Simulation summary

BLYP run on CdHfPd2 (space group #225) finished: C44 = 48.62 GPa, Voigt-Reuss-Hill Poisson ratio ν_VRH = 0.381, longitudinal sound velocity vl (polycrystalline) = 3.871 km/s, speed of sound (shear waves, polycrystal) = 1.698 km/s, Debye temperature (elastic) = 215.6 K
r2SCAN run on Ta2FeCu (space group P4/mmm), on the lattice of Hf2FeCu finished: C13 = 121.3 GPa, C33 = 145.4 GPa, C44 = 47.80 GPa, largest local spin magnetic moment μ_spin = 1.890 Bohr magnetons, Voigt-Reuss-Hill Poisson ratio ν_VRH = 0.382, longitudinal sound velocity vl (polycrystalline) = 3.804 km/s
r2SCAN run on GdAg2In (space group #221) (remark: doubtful: it includes the strain energy of another functional's geometry) finished: total-energy difference E − E(ordered Fm-3m) = 160.3 meV atom⁻¹
MACE-MPA-0 (machine-learned potential) run on KMg4Bi3 (space group #166) finished: C44 = 9.61 GPa, Voigt-Reuss-Hill Poisson ratio ν_VRH = 0.278, longitudinal sound velocity vl (polycrystalline) = 2.708 km/s, speed of sound (shear waves, polycrystal) = 1.503 km/s, Debye temperature (elastic) = 154.6 K
MACE-MPA-0 (machine-learned potential) run on VGe2 (space group P6222), +2.4% biaxial strain in the (11-20) plane finished: energy relative to the unstrained structure = 16.91 meV atom⁻¹, average in-plane stress (σxx + σyy)/2 (tensile > 0) = 7.143 GPa
optB86b-vdW run on TaVPt2Se8 (space group #2) (remark: doubtful: it includes the strain energy of another functional's geometry) finished: enthalpy of formation = -0.46 eV per atom
r2SCAN run on Ba2InP2 (space group #36), +0.5% biaxial strain in the (001) plane finished: average volume per atom = 32.6 Å³/atom
HSE06 run on Zr6PdSe2 (space group #189), at 5 GPa finished: average volume per atom = 19.2 Å³/atom
HISS run on Sm4SbSe3 (space group I4/mmm), -2% biaxial strain in the (001) plane (remark: doubtful: the cells may be in different spin or electronic states, so their differences needn't come from the stated change) finished: largest local spin magnetic moment μ_spin = 5.822 Bohr magnetons
r2SCAN run on NaLi2Rh3Te6 (space group #148) finished: enthalpy of formation = -0.68 eV per atom
HSE06 run on MgNa2SnS4 (space group #82) (remark: doubtful: it relaxed to a cell whose proportions differ from the given one's by over 8%) finished: K0 = 30 GPa
MACE-MPA-0 (machine-learned potential) run on Ti5Ni6Al (space group #71) finished: lowest optical phonon frequency at Γ (imaginary shown as negative) = -50.77 1/cm